Computed values

crystal, symmetry, system, theory, remark, length of the defect's H-S bond [angstrom]
2H-MoS2, P63/mmc, "Ti on Mo's site next to interstitial H, 2H polytype, at the measured lattice, charge -1, Cs symmetry", RPBE, the structure may be metastable in r2SCAN, 1.363